DFT results

Ag2ZnSiS4 (Pc), Cu substituting for Zn, 1 in 4
functional: r²SCAN
substitution energy E_sub: 1.7 eV

Ir₆CrV (P6̄m2, hexagonal), iron substitutional on iridium (Fe_Ir) (site 2 of 2), 1 in every 18 substituted
functional: PBEsol+DMFT
max. long-lived d moment (PM state): 0.430 μ_B
highest instantaneous on-site magnetic moment of the d electrons: 2.065 μ_B

Sr2Ir2CuSi3 (Amm2), (010) surface, 8.4 Å film
functional: r²SCAN
⟨dNN⟩: 2.548 angstrom
slab thickness between the outermost nuclei: 7.047 angstrom
separation of the closest pair of atoms: 2.326 angstrom

RuMgAs (P4/nmm, tetragonal)
functional: TM
electronic density of states near the Fermi level (within about 0.4 eV): 0.481 states/eV per atom